{"compound": "K2HF(10-10) surface", "space_group": "R-3m", "system": "6.7-Å-thick slab", "method": "HISS", "remark": "doubtful: it includes the strain energy of another functional's geometry", "E_surf [J m-2]": 0.4}
{"compound": "ordered Ga0.875Al0.125As0.125Sb0.875", "space_group": "R3m", "system": "Al_Ga⁰ (site 2 of 7), 48-atom host supercell, chemical potentials taken from the elemental phases", "method": "HSE06 hybrid DFT", "remark": "doubtful: it includes the strain energy of another functional's geometry", "E_form [eV]": -0.1}
{"compound": "MgSnAt4", "space_group": "C2/m", "system": "nanosheet, 1 ML", "method": "HISS+SOC", "calculated direct band gap [eV]": 2.218}
{"compound": "VIrGa(10-10) surface", "space_group": "P-62m", "system": "18.6-Å-thick slab", "method": "r2SCAN meta-GGA", "remark": "doubtful: the cells may be in different spin or electronic states, so their differences needn't come from the stated change", "E_surf [J m-2]": 2.5}